Calculated properties

formula, system, method, remark, Bader charge on the attacked As atom [e], Bader effective charge of the departing Se atom [e], net atomic charge of the molecule's N from Bader analysis [e], AIM charge on the hydrogen atom being transferred [e]
amorphous As₂Se₃ network, "reaction As-Se + NH3 → As-NH2 + H-Se of one molecule with one As-Se bond, at one 2.5 Å bond picked as typical, with the attacked As bonded to 3 Se, and the leaving Se to 2 As at an angle of 88° to the bond, with the molecule beside it, before it reacts", r²SCAN+rVV10, a learned potential made the glass, 0.83, -0.40, -1.26, 0.49